Calculated properties

1. α-cristobalite SiO2(101) with 4.9 single silanols per nm², C atom (bonded to 3 H and 2 Al) of intact adsorbed Al2Me6, coverage 0.61 per nm²: HSE06 ΔSCF on r2SCAN+rVV10 geometries (remark: not checked against measurements; partly dissociated, with a bond stretched by over 18%) core-level C 1s binding-energy shift (relative to C bonded to 3 H and 2 Al in gaseous Al2Me6) -0.80 eV